DFT results

Within one-shot HSE06 on r2SCAN+rVV10 orbitals and geometries, a free-standing ZrO<sub>2</sub> slab (parent phase: polar orthorhombic Pca21, orientation: (100), cation layers: 6) (polar axis c, with 3 H2O taken up on each face per 26 Å² cell) (remark: not checked against measurements; some molecules are loosely bound and turn easily; sensitive to the arrangement of H; the k-mesh can miss a band edge) is found to have a bulk-based electron affinity of the surface with the higher vacuum level of 1.70 eV and a bulk-referenced electron affinity (lower-vacuum-level side) of 1.66 eV.